Computed values

| Formula | Space group | Case | Method | Remark | Specific surface energy [J m-2] |
|---|---|---|---|---|---|
| (100)-oriented tetragonal FrNa2AsS4 surface | I-42m | slab thickness = 7.2 Å | SCAN+rVV10 | doubtful: it includes the strain energy of another functional's geometry | 0.31 |
| (010)-oriented orthorhombic Sr3SSe2 surface | Immm | slab thickness = 6.1 Å | MACE-MPA-0+D3(BJ) (machine-learned potential) | - | 0.54 |